Calculated properties

At the r2SCAN+rVV10 level, ZnMe2 adsorbed on amorphous SiO2 with 4.1 OH per nm² (non-dissociative adsorption, θ = 0.69 nm⁻²) (remark: one small patch, and a learned potential made the glass; the surface is metastable, as it has a lower form) shows a shortest nonbonded distance from adsorbate Zn to surface O of 2.79 Å and a largest change in Zn-C bond length on adsorption of 0.024 Å.